{"formula": "rhombohedral Sn₂CuPt₃Hf₃NaSb₂", "sg": "R3m", "case": "(112̄0) surface plane", "xc": "r2SCAN", "surface energy σ [J/m2]": 1.55}
{"formula": "Nb2O3F3", "sg": "C2/c", "xc": "r2SCAN", "theoretical electronic band gap [eV]": 0.00}
{"formula": "monoclinic Cu₂GeO₃", "sg": "Cm", "case": "no spin", "xc": "HSE06", "formation energy from the elements [eV per atom]": -1.06}
{"formula": "AlBS3", "sg": "Cmc21", "xc": "r2SCAN", "total magnetic moment per atom [μ_B/atom]": 0.00}
{"formula": "rhombohedral ZnHg₂Cu₄", "sg": "R3̄", "xc": "r2SCAN", "bulk elastic modulus [GPa]": 105}
{"formula": "PrFeOS2", "sg": "Pbcm", "case": "(011) surface", "xc": "r2SCAN", "remark": "4f levels left out", "E_vac − E_VBM [eV]": 5.16}
{"formula": "anatase HfO₂", "sg": "I4₁/amd", "experiment": "HfO2 (phase not stated): electronic permittivity = 4 (from refractive index squared)", "xc": "r2SCAN", "ion-clamped dielectric constant (r²SCAN)": 3.87}
{"formula": "PrAg2Al3", "sg": "P6/mmm", "xc": "PBEsol", "mass density [g/cm^3]": 6.35, "electronic density of states at the Fermi level N(EF) [per eV per atom]": 0.28}
{"formula": "trigonal Ga₃Co₂", "sg": "P3̄m1", "xc": "r²SCAN, from the optical spectrum", "Drude plasma frequency [eV]": 4.76}
{"formula": "ZnBe2S3", "sg": "Fdd2", "xc": "r²SCAN+rVV10", "formation energy from the elements [eV per atom]": -1.14}
{"formula": "cubic HgLi₃", "sg": "Pm3̄m", "case": "(110) surface plane", "xc": "r2SCAN", "vacuum work function [eV]": 2.66}
{"formula": "TiP", "sg": "P63/mmc", "xc": "PBEsol", "shear modulus [GPa]": 99, "tensile modulus [GPa]": 243}
{"formula": "zinc-blende HgSe", "sg": "F-43m", "experiment": "formation enthalpy = -58 kJ/mol (α, 298 K, average of high-temperature measurements, third law vapour pressure)", "xc": "r²SCAN+D4", "formation energy from the elements [eV per atom]": -0.25}
{"formula": "orthorhombic Ru₂ThB₂", "sg": "Fddd", "xc": "r2SCAN", "shear modulus [GPa]": 59, "tensile modulus [GPa]": 161}
{"formula": "wurtzite BeTe", "sg": "P6₃mc", "xc": "r²SCAN, for one domain at 0 K", "magnitude of the longitudinal piezoelectric coefficient d33 along c [pC/N]": 3.0}
{"formula": "cubic ReMoO₆", "sg": "Fm3̄m", "case": "(111) surface plane", "xc": "r²SCAN+U", "surface energy σ [J/m2]": 0.53}
{"formula": "tetragonal Bi₄Pd", "sg": "P4/mmm", "xc": "r²SCAN+rVV10", "formation energy from the elements [eV per atom]": -0.08}
{"formula": "SrRuO3", "sg": "Pnma", "case": "temperature: 300", "experiment": "thermal conductivity = 5.97 W/(m K) (perovskite)", "xc": "Boltzmann equation in PET-OMat, on a structure that the potential relaxed and DFT didn't", "remark": "without scattering by electrons or spins", "mean lattice thermal conductivity κL at 300 K (BTE, machine learning potential) [W/m·K]": 3.57, "κL along the highest-κL direction (BTE, MLIP, 300 K) [W/m·K]": 3.86, "smallest eigenvalue of κ_lat (ML potential, phonon BTE, T = 300 K) [W/m·K]": 3.41, "ratio of κL along the most conductive direction to that along the least conductive at 300 K (Boltzmann transport, ML interatomic potential)": 1.13, "isotropic average of κl at 300 K in the absence of isotopic disorder (MLFF-based Boltzmann transport calculation) [W/m·K]": 3.59, "phonon thermal conductivity along a at 300 K from the BTE with MLIP force constants [W/m·K]": 3.41}
{"formula": "AcN", "sg": "Fm-3m", "xc": "r2SCAN", "shear modulus [GPa]": 63, "tensile modulus [GPa]": 159}
{"formula": "orthorhombic ordered In₀.₂₅Al₀.₇₅P", "sg": "Pmn2₁", "xc": "HSE06", "theoretical electronic band gap [eV]": 2.42}
{"formula": "rhombohedral MnSr₈Ge", "sg": "R3m", "case": "wavelength: 555, thickness: 10", "xc": "r2SCAN", "difference in %R between polarizations (λ = 555 nm) [points]": 1}
{"formula": "K2TiMoN4", "sg": "Pca21", "case": "(010) surface", "xc": "r2SCAN", "surface energy σ [J/m2]": 1.21}
{"formula": "Hg2Cd", "sg": "Pnnm", "case": "(001) surface", "xc": "r2SCAN", "surface energy σ [J/m2]": 0.39}
{"formula": "triclinic NbZrO₃N", "sg": "P1̄", "xc": "r2SCAN", "total magnetic moment per atom [μ_B/atom]": 0.00}
{"formula": "InPb3Bi", "sg": "Cm", "xc": "r²SCAN+rVV10", "theoretical electronic band gap [eV]": 0.00}
{"formula": "orthorhombic Ag₈Ba", "sg": "Cmmm", "xc": "r2SCAN", "formation energy from the elements [eV per atom]": 0.01}
{"formula": "V2RuSi", "sg": "P4122", "case": "spin-orbit: if heavy", "xc": "isotropic Eliashberg theory in r²SCAN", "Tc from the isotropic Eliashberg equations using r2SCAN with any SOC correction applied [K]": 1.8}
{"formula": "cubic Co₄SiO₈", "sg": "F4̄3m", "xc": "r²SCAN+U", "bulk elastic modulus [GPa]": 184}
{"formula": "monoclinic ordered Ge₀.₅Si₀.₅As", "sg": "Cm", "xc": "r²SCAN+rVV10", "volume [A^3/atom]": 23.3}
{"formula": "LiVO3", "sg": "P21/c", "xc": "r2SCAN", "shear modulus [GPa]": 24, "tensile modulus [GPa]": 62}
{"formula": "CuBeAuSiTe4", "sg": "I-4", "xc": "HSE06+D3", "volume [A^3/atom]": 24.9}
{"formula": "Fe2P-type Mn2P", "sg": "P-62m", "xc": "r2SCAN", "formation energy from the elements [eV per atom]": -0.54}